Formula; Symmetry; System; Theory; Remark; Result
AlZnY; No. 194; -3.6% (0001) biaxial strain; MS2; doubtful: the average over energy may be far from the value at the Fermi level itself, and can even change the other way; electronic DOS in a window of about ±0.2 eV centered on the Fermi energy 0.578 states/eV per atom
Al2Pd2La; No. 129; -; optB88-vdW; -; electronic DOS in a window of about ±0.2 eV centered on the Fermi energy 0.718 states/eV per atom
CuNi6Ir; No. 123; -; r2SCAN+rVV10; -; "electronic DOS in a window of about ±0.2 eV centered on the Fermi energy 0.883 states/eV per atom; spin polarization around the Fermi energy -56.20 %; max. atomic spin moment m_s 0.859 μB"
AlGa6Mg; No. 123; at a pressure of 10 GPa; OFR2; -; electronic DOS in a window of about ±0.2 eV centered on the Fermi energy 0.337 states/eV per atom
CaMgSn2Al; I-4m2; on the lattice of CaMgGa2Al; DFT-r2SCAN; -; electronic DOS in a window of about ±0.2 eV centered on the Fermi energy 0.373 states/eV per atom
GaCoFe; No. 156; lattice fixed to that of FeCoAl; DFT-r2SCAN; -; "electronic DOS in a window of about ±0.2 eV centered on the Fermi energy 0.654 states/eV per atom; spin polarization around the Fermi energy -43.34 %; max. atomic spin moment m_s 2.741 μB"
NbZrO4; No. 166; -1% [0001] uniaxial strain; DFT-r2SCAN; -; "electronic DOS in a window of about ±0.2 eV centered on the Fermi energy 1.022 states/eV per atom; ΔE vs. the undeformed cell 0.303 meV atom⁻¹; uniaxial stress (tension positive) -1.292 GPa"
WCs2Br4I2; No. 139; -; DFT-PBEsol; doubtful: a missing or small moment may come from starting with too little spin, or none; electronic DOS in a window of about ±0.2 eV centered on the Fermi energy 1.166 states/eV per atom